DFT results

* RhNi₃Sc₄ (space group Pmmm, orthorhombic): DFT (r2SCAN) bandwidth of hyperbolic dispersion 0.00 eV, avg. Im ε_inter for λ from 800 to 2500 nm 22
* BiFeO3 (space group C2/c): r2SCAN+U C46 -6.9 GPa